C15 ScAl2 (Fd-3m) was studied in DFT-PBE, where its E_f equals -0.48 eV atom⁻¹. Experimentally, ScAl2 (Fd-3m) has a formation enthalpy of -141.6 kJ/mol, or -0.4892 eV/atom (reaction calorimetry). Within r2SCAN+U+rVV10, tetragonal TlMnHI2 (P4/mmm) is found to have an E_f of -0.45 eV atom⁻¹. Within DFT-r2SCAN, cubic FeAl (Pm-3m) (no spin) is found to have an E_f of -0.07 eV atom⁻¹. Experimentally, FeAl (B2, Pm-3m) has a formation enthalpy of -50 kJ/mol. Within r2SCAN+rVV10, tetragonal LaBN2 (I4/mcm) is found to have an E_f of -1.42 eV atom⁻¹.